Computed values

Formula, Space group, Functional, Result, experiment
AuPdRb2O4, Amm2, r²SCAN, Nv at 300 K 9.9e+19 per cm³; energy separation to the next valence band of the same spin 0.03 eV; magnitude of the VBM offset between spin channels 0.23 eV, -
Ca2NpF8, I4/mmm, r²SCAN, Np–F nearest-neighbor distance 2.27 Å; Ca–F nearest-neighbor distance 2.36 Å, -
PaCs6O6, R-3, r²SCAN+rVV10, O 2p orbital occupancy per atom 5.0; centroid of the occupied O 2p PDOS (EF = 0) -1.25 eV, -
Gd3Ag2Al7, R-3m, r²SCAN, σ_abs/V for a small spherical nanoparticle in water at λ = 400–700 nm 12 μm²/μm³; σ_abs/V for a small spherical nanoparticle in water at λ = 700–1350 nm 4.3 μm²/μm³, -
Zn4Cu8Sc, I4/mmm, r²SCAN, Zn NQCC (absolute value) 8.22 MHz; highest-frequency Zn NQR line 2.43 MHz, -
In2MgLa, Cmcm, r²SCAN, ρλ along the worst axis 27.8 ×10⁻¹⁶ Ω m², -
Sr3SbO6, R-3, r²SCAN, density of states at the Fermi level with spin-orbit coupling 0.51 per eV per atom, -
RhZn3K2F12, C2/m, r²SCAN, ρλ along the worst axis 578 ×10⁻¹⁶ Ω m²; current spin polarization -24 %, -
La4Ge3S12, R3c, r²SCAN, modulus of rigidity 20.6 GPa; Young's modulus (Y) 54.6 GPa; transverse contraction ratio 0.33; density 4.26 g/cc; modulus of hydrostatic compression 52.3 GPa; universal anisotropy factor AU 0.32, "density 4.372 g/cm³ (rhombohedral, single crystal, 200 K, X-ray density)"
Sn3Mg4Ba2Sb, P-4m2, r²SCAN, mean atoms-in-molecules (AIM) basin volume for Ba 30.2 Å³; mean atoms-in-molecules (AIM) basin volume for Mg 8.4 Å³; mean atoms-in-molecules (AIM) basin volume for Sn 52.3 Å³; mean atoms-in-molecules (AIM) basin volume for Sb 43.5 Å³, -
C22H8I2O2, P21/c, r²SCAN+rVV10, mean net atomic charge of C from Bader analysis 0.06 e; mean net atomic charge of H from Bader analysis 0.09 e; mean net atomic charge of O from Bader analysis -1.19 e; mean net atomic charge of I from Bader analysis 0.19 e, -
RbTmCl4, C2/c, r²SCAN+rVV10, Tm–Cl nearest-neighbor distance 2.49 Å; Rb–Cl nearest-neighbor distance 3.18 Å, -
AlIr2Sc, P4/mmm, r²SCAN, unscreened intraband plasma energy 2.45 eV; smallest eigenvalue of the unscreened plasma frequency tensor 1.38 eV; lowest bulk plasmon energy 16.58 eV; fraction of incident sunlight absorbed by an opaque specimen 45 %; visible light transmittance of a 10 nm film 27 %; hyperbolic spectral bandwidth Δ(ħω) 0.32 eV, -
TiMn3O6, P1, r²SCAN+U, calculated direct-gap volume deformation potential aV 0.80 eV; logarithmic derivative of the magnetic moment with respect to volume 0.19; modulus of hydrostatic compression 129 GPa, -
Sn2AlSc6, P-62m, r²SCAN, real relative permittivity (n² − k²) at 633 nm -2.2; Im(ε) at 633 nm 18, -
V2SiO7, Pa-3, r²SCAN, modulus of rigidity 51.7 GPa; Young's modulus (Y) 124 GPa; transverse contraction ratio 0.20; density 2.97 g/cc; modulus of hydrostatic compression 69.8 GPa; universal anisotropy factor AU 0.18, -
Cu3Pt4Mg2, C2/m, r²SCAN, Pt 5d orbital occupancy per atom 9.3; centroid of the occupied Pt 5d PDOS (EF = 0) -3.21 eV; Cu 3d orbital occupancy per atom 9.8; centroid of the occupied Cu 3d PDOS (EF = 0) -2.60 eV, -
AgTeO4, P21/c, r²SCAN, Ag 4d orbital occupancy per atom 9.4; centroid of the occupied Ag 4d PDOS (E_VBM = 0) -3.02 eV; Te 5s orbital occupancy per atom 0.7; centroid of the occupied Te 5s PDOS (E_VBM = 0) -10.79 eV; Te 5p orbital occupancy per atom 1.3; centroid of the occupied Te 5p PDOS (E_VBM = 0) -6.70 eV, -
VTa5, Cmcm, r²SCAN, plasma frequency 2.78 eV; rms Fermi velocity ⟨v_F²⟩^(1/2) 3.30 ×10⁵ m/s; product of resistivity and mean free path 22.9 ×10⁻¹⁶ Ω m²; min. plasma freq. 1.91 eV; maximum plasma frequency 3.27 eV; ρλ product along the best axis 17.4 ×10⁻¹⁶ Ω m², -
Rb2CrAgH6, P-3m1, r²SCAN, electron band mass 1.30 m₀, -
Ni2CaSb2, C2/m, r²SCAN, heat of formation -0.53 eV/atom, -
tin sesquiselenide, R-3m, r²SCAN+rVV10, Sn–Se nearest-neighbor distance 2.74 Å, -
Ga8Ir4B, I41/acd, r²SCAN, lightness (L*) 75; CIELAB a* -1; CIELAB yellow-blue coordinate b* 1; C* (CIELAB color) 1, -
Ba3Rh3In, Cmcm, r²SCAN, nearest-neighbour Rh–Rh distance 2.69 Å; Rh–In nearest-neighbor distance 2.72 Å; Ba–Rh nearest-neighbor distance 3.07 Å, -
SnBaOTe, Pnma, HSE06, calculated band-gap energy 1.53 eV, -
Al(NH3)2Br3, C2/m, r²SCAN+rVV10, mean atomic volume 13.8 Å³/atom, -
MnNb6As2, P-62m, r²SCAN, mean atoms-in-molecules (AIM) basin volume for Nb 15.8 Å³; mean atoms-in-molecules (AIM) basin volume for Mn 15.2 Å³; mean atoms-in-molecules (AIM) basin volume for As 19.8 Å³, -
HgZnI2, Cmme, r²SCAN+rVV10 shifted to the HSE06 gap, calculated onset energy in excess of the band gap Eg 0.89 eV; direct-transition absorption onset at α = 10 × 10⁴ cm⁻¹ 3.65 eV; direct absorption coefficient at 589 nm 0.00 per μm; theoretical maximum power conversion efficiency of a 0.5 μm thick solar cell from direct absorption 1.3 %, -
In2Pt4Y3, C2/m, r²SCAN, In 5p orbital occupancy per atom 2.3; centroid of the occupied In 5p PDOS (EF = 0) -3.16 eV, -
In3PtPu3Ge2, P-62m, r²SCAN, μ_0M_s 0.96 T; spin polarization P at the Fermi energy 92 %, -
Sn7Nb10, P-31m, r²SCAN, σ_abs/V for a small spherical nanoparticle in water at λ = 400–700 nm 14 μm²/μm³; σ_abs/V for a small spherical nanoparticle in water at λ = 700–1350 nm 5.2 μm²/μm³, -
CaYCuS3, Pnma, r²SCAN + spin-orbit coupling, valence-band spin-splitting energy 0.00 meV; coefficient α of the SOC-induced valence-band spin splitting 0.00 eV Å; conduction-band spin splitting Δc 0.00 meV; spin-splitting parameter α of the conduction band 0.00 eV Å, -